Computed values

| crystal | symmetry | case | theory | remark | result | measured |
|---|---|---|---|---|---|---|
| In2SbP | No. 115 | - | HSE06 | - | calculated energy gap 0.26 eV | - |
| MgNiF4 | No. 65 | - | HSEsol | - | calculated ε(lowest unoccupied) − ε(highest occupied) 5.851 eV; max. atomic spin moment m_s 1.798 Bohr magnetons | - |
| ZrTiMoN3 | No. 6 | - | r²SCAN | - | ΔE_f -1.43 eV per atom | - |
| Ge4Si | No. 119 | Bi incorporated on the Ge sublattice (site 1 of 5), site fraction 1/40 | GGA-PBE | - | lattice parameter along the a axis 4.061 Å; lattice constant c 28.64 Å; avg. dopant–NN distance (4 neighbors) 2.699 Å; per-atom volume change ΔV/V_0 1.951 % | - |
| BAlSb2 (11-20) | No. 160 | 8.1 Å thin film | r²SCAN | - | electron affinity χ 4.35 eV | - |
| PdNi5Al6 (001) | No. 12 | 18.4 Å thin film | BLYP | - | density of states within about 0.2 eV of the Fermi energy 0.437 states/eV per atom | - |
| AgGaSeS | I212121 | - | LDA | - | average volume per atom 21.8 Å3/atom | - |
| tetragonal AgInS2 (110) | - | 8.2 Å thin film | PBEsol+D3 | doubtful: it includes the strain energy of another functional's geometry | surface energy per unit area 0.66 J/m^2 | - |
| TiAl | P-6m2 | (11-20) surface, 10.1 Å film | GGA-PBEsol | - | WF 3.13 eV | - |
| Sn3CGe2 (11-20) | No. 156 | 8.1 Å thin film | GGA-PBEsol | doubtful: the gap is so narrow that the bands may be crossed or inverted | calculated direct band gap 0.127 eV | - |
| ScNbN2O | No. 65 | - | r²SCAN | - | lattice parameter along the a axis 5.490 Å; b-axis length 10.61 Å; lattice constant c 5.613 Å; crystallographic density D_x 3.695 g/cm3; average nearest-neighbor distance 1.950 Å; Nb–neighbour distance averaged over the 5 closest atoms 2.009 Å | - |
| CoSi2 | No. 166 | biaxially strained by -1% in the (111) plane | LDA | - | density of states within about 0.4 eV of the Fermi energy 0.364 states/eV per atom | - |
| Bi2Te2Se | No. 166 | nanosheet, 2 monolayers | HSE06@PBE | - | calculated energy gap 0.75 eV | bulk Bi2Te2Se (R-3m): band gap = 0.3 eV |
| BP | - | (110) surface slab, thickness ≈ 10 Å | WC | - | IP 5.57 eV | - |
| cubic CdSe | No. 216 | - | r²SCAN+D3(BJ) | - | B_0 54 GPa | CdSe (P63mc): bulk modulus = 54 GPa (polycrystal, 298 K) |
| TaPt3S2Se6 | Pm | N substituting for S (next to 2 Pt and 1 Ta), 1 in 6 | PET-OMat-S (machine-learned potential) | doubtful: it includes the strain energy of another functional's geometry | substitution energy 1.61 eV | - |